{"compound": "S at the symmetric Σ11 (113)[1-10] tilt GB in face-centered cubic Ir", "system": "1.17 solute atoms per nm²", "method": "RPBE", "remark": "the same calculation in r2SCAN missed its lab check", "E_seg at the most stable site (reference: most stable site in bulk Ir, negative = bound) [eV]": -0.80}